hexagonal NbSi2 in P6222, potassium diffusing by the vacancy mechanism, on Si's site, paired with a vacancy of Si by DFT-r2SCAN → Bader charge of K in the lowest-energy configuration 0.51 e, K magnetic moment in the lowest-energy configuration 0 μB, ground-state relaxation volume 9.5 Å³, shortest K-Nb distance in the lowest-energy state 2.55 Å, shortest K-Si distance in the lowest-energy state 2.82 Å
K atom occupying an W site in amorphous WSi2, mean over sites by DFT-r2SCAN (remark: a learned potential made the glass) → Bader partial charge of potassium 0.60 e, VB(K) 14.5 Å³, m_K 0 μB, first-neighbour distance of the K atom 2.70 Å